O_3≡Si• defect near the interface of SiO₂ on the polar faces of 4H-SiC, 4.6 Å into the amorphous SiO2 from interface 1, the Si face, (0001), of 4H-SiC against SiO2, total charge +1, reaction: Si-H → bare Si + H on a nearby anion / r²SCAN + transition-state theory with a kT/h prefactor (remark: one path at one site in one model; the products have a lower arrangement; the same calculation in HSE06 missed its lab check) / common logarithm of the zero-point-corrected back-reaction rate in s⁻¹ at 125 °C 8.6 / common logarithm of the zero-point-corrected back-reaction rate in s⁻¹ at 400 °C 10.6